First-principles data

| Compound | System | Functional | Remark | O K-edge absorption onset shift relative to the same atom without the defect [eV] | O K-edge absorption centroid shift relative to the same atom without the defect [eV] |
|---|---|---|---|---|---|
| InGaZnO<sub>4</sub> in a low-density amorphous state at 5.53 g/cm³ | O atom (neighbours Ga at 1.87 Å (which has 4 O), Ga at 2.04 Å (4 O), In at 2.16 Å (4 O); 1.81 Å from the defect) at an O vacancy (charge +2; the missing O was bonded to 3 In and 1 Ga; nearest metals Ga at 2.1 Å, In at 2.3 Å, In at 2.6 Å, In at 2.6 Å and Ga at 3.3 Å) | r2SCAN with a full core hole | such values missed their lab check; a learned potential made the glass; includes a lasting rearrangement of the glass | -0.18 | -0.41 |